Computed values

| crystal | space group | system | theory | remark | result |
|---|---|---|---|---|---|
| monoclinic Al7InN8 | No. 8 | Ga(Al) defect, ordered compound, not a random alloy, Wyckoff site 2a, 4 × N at d_avg = 1.91 Å | DD-RSH-CAM | - | dNN(Ga–N) at q = 0 1.94 Å; magnitude of the Ga displacement from its lattice site for defect charge 0 0.01 Å |
| a-Al2O3 slab with 7.2 surface OH per nm² | - | reaction SiMe3Cl → SiMe3* + Cl* (SiMe3Cl = chlorotrimethylsilane), 1.11 nm² supercell | ωB97M-V//r2SCAN+rVV10 | not checked against measurements; one patch of a glass that a learned potential made; the slab has a lower form | reaction energy before product desorption, relative to the separated reactants -0.53 eV |
| (2×2)-O/Ru(0001) (0.25 ML, hcp hollow) | - | O atom (in C8H10O2Ru; bonded to C, and to Ru of the surface; one of 2 alike) of the adsorbed product of the step Ru(dmbd)(CO)3 → Ru(dmbd)(CO)2* + CO* (dmbd = 2,3-dimethylbutadiene), coverage = 0.99/nm2 | PBEsol ΔSCF on r2SCAN+rVV10 geometries | its lab check passed, but had no case like this; the product may have lower forms | EB(O 1s) (EF = 0, calibrated to one experimental line) 531.17 eV |
| the aqueous cleavage of the Si-N bond of Si(NH2)3-NHSi(CH3)3 (a cluster model of SiCN) by acid hydrolysis with H3O⁺ | - | 3 further explicit waters, etchant at 1 mol/L, associative path | r2SCAN-D4/SMD//B3LYP-D4 | this method missed its lab check | ΔG(separated reactants → reactant complex) at 25 °C -31.8 kJ/mol; activation free energy from the separated reactants to the first transition state (Si–O bond formation) at 25 °C -15.0 kJ/mol; relative Gibbs energy of intermediate 1 (adduct, 25 °C, separated reactants = 0) -21.7 kJ/mol; Gibbs energy ΔG of transition state 2 (transfer of hydrogen) relative to the infinitely separated reactants at 25 °C -13.3 kJ/mol; relative free energy at 25 °C of the adduct formed as the second intermediate, with the sum of the isolated reactants set to zero -16.5 kJ/mol; ΔG(TS3, 2 H transfers) vs. separated reactants at 25 °C -20.8 kJ/mol |
| the reaction SiClF2* → SiClF* + F* on Ru/Si-terminated CsCl-type RuSi(110) | - | - | harmonic transition-state theory on rev-vdW-DF2 | this method missed its lab check on barriers | log10(kf/s⁻¹) at 200 °C 0.2; log10(kf/s⁻¹) at 300 °C 2.3; log10(kf/s⁻¹) at 400 °C 3.9; log10 of the backward rate constant in site⁻¹ s⁻¹ at 300 °C and unit coverages 8.7 |
| fcc-Ir(111)/melt-quenched-TiN/fcc-Ir(111) stack with a barrier of about 15 Å | - | mean of 3 small samples, listed from the bottom up, close-packed rows parallel, the two leads aligned | r2SCAN meta-GGA | this method missed its lab check; a learned potential made the glass | lowest unrelaxed work of separation among the cuts 4.00 J/m²; relaxed W_sep, weakest rigid-cut plane 3.57 J/m² |
| CO on the fluorinated (111) surface of bixbyite In2O3 carrying 3.4 bridging F atoms per nm² | - | coverage 0.56 × 10¹⁴ cm⁻², molecular state | r2SCAN+rVV10 | a bond of the surface opens | minimum O-In distance between adsorbate O and surface In 2.29 Å; minimum C-In distance between adsorbate C and surface In 2.20 Å; minimum C-O distance between adsorbate C and surface O 1.30 Å; largest change in C-O bond length on adsorption 0.117 Å |
| In-N bond breaking by HF2⁻(aq) in InN modeled as an In(OH)F(H2O)-NHIn(OH)2(H2O) cluster | - | 3 additional explicit water molecules, 1 M etchant, pathway in which the metal first binds the incoming group | PBE0-D3(BJ)/SMD//B3LYP-D4 | this method missed its lab check; the metal has fewer neighbors than in many solids, so may react far more easily than its film; the metal may hold too few waters; ωB97M-V's barriers on metals are below measured ones; forms with a further bridge, which can be much lower, were left out | largest free energy barrier at 25 °C measured from the reactants or any preceding minimum 70.0 kJ/mol; log10 of the per-bond transition state theory rate in s⁻¹ at 25 °C in 1 M etchant 0.5 |
| amorphous oxide with a metal composition of In:Ga:Zn = 4:2:3 | - | Ga atom (bonded to 4 O at 1.82 to 1.90 Å) (the lower in coupling of 2 such), no defects, quench #5 | LAK on r2SCAN geometries | such values missed their lab check; a learned potential made the glass; the sign means little, as η is near 1 | C_Q (e²qQ/h) of ⁷¹Ga -15.9 MHz |
| free-standing (101) slab of polar orthorhombic (Pca21) HfO2 with 8 cation layers | - | c as the polar axis, 1 O removed from each side per 36 Å² cell, 2 F added for every O removed | r2SCAN+rVV10 | not checked against measurements; it may have no barrier to the lower form; only metastable | mean bond length in cation plane 7 from the P+ surface 2.107 Å; mean bond length in cation plane 8 from the P+ surface 2.058 Å |
| gas-phase ion-pair formation e⁻ + AlMe(OH) → AlMe⁺ + OH⁻ + e⁻ | - | - | ωB97M-V//ωB97X-D3(BJ) | not checked against measurements | thermochemical threshold at 0 K 9.86 eV |
| CoCp2 adsorbed on Si(111), with one H on each top Si atom | - | coverage 0.87 × 10¹⁴ cm⁻², molecular state | RPBE-D3//r2SCAN+rVV10 | not checked against measurements; the gap nearly closes, so it's sensitive to the cell and method | Ead (negative values indicate attraction to the surface) -0.46 eV |
| reaction Mo(N(CH3)2)* + H* → Mo* + HN(CH3)2* on Si-terminated tetragonal MoSi2(112) | - | - | optB88-vdW//rev-vdW-DF2 | the same calculation in rev-vdW-DF2 missed its lab check; the saddle is only one stage's, and another may be higher; DFT didn't follow the whole path | ETS − EIS, with the reactants adsorbed separately as the initial state 1.50 eV |
| gaseous CuF(dmap) | - | name: (1-dimethylamino-2-propoxo)fluorocopper | binary-encounter-Bethe (BEB) theory on Hartree-Fock orbitals with an ωB97M-V threshold | not checked against measurements; Hartree-Fock's electronic state may differ from DFT's | electron-impact total ionization cross section (TICS) at 70 eV 18.2 Å²; electron-impact total ionization cross section (TICS) at 100 eV 18.6 Å²; electron-impact total ionization cross section (TICS) at 200 eV 16.0 Å²; electron-impact total ionization cross section (TICS) at 500 eV 10.1 Å²; electron-impact total ionization cross section (TICS) at 1000 eV 6.37 Å² |
| O dangling bond (backed by one Si) with F in place of the O near the interface of SiO2 on Si(001) (model 3) | - | 5.4 Å deep in a-SiO2, measured from interface 1 | HSE06 hybrid DFT | one site in one model | total spin magnetization in charge state 0 0.00 μ_B; nearest-neighbor distance of the F atom, to Si, charge state 0 1.577 Å; atomic charge of F in the intrinsic atomic orbital basis, charge state 0 -0.55 e |
| gas-phase EI fragmentation Mo(C6H6) + e⁻ → [C6H6]⁺ + Mo + 2e⁻ | - | - | ωB97M-V//ωB97X-D3(BJ) | not checked against measurements | thermochemical threshold at 0 K 10.26 eV |